{"compound": "Mo3TiSe8", "space_group": "#25", "system": "neutral Ti antisite on the Mo site (TiMo) (site 3 of 3), 48-site supercell, all Δμ = 0 relative to the elemental phases", "method": "vdW-DF3-opt2", "remark": "doubtful: it includes the strain energy of another functional's geometry", "formation energy [eV]": -0.50}
{"compound": "A15 Mo3Al", "space_group": "Pm-3n", "system": "Fe substituting for Mo, 4.17% Fe", "method": "HSE06", "density of states within about 0.4 eV of the Fermi level [states/eV per atom]": 0.400}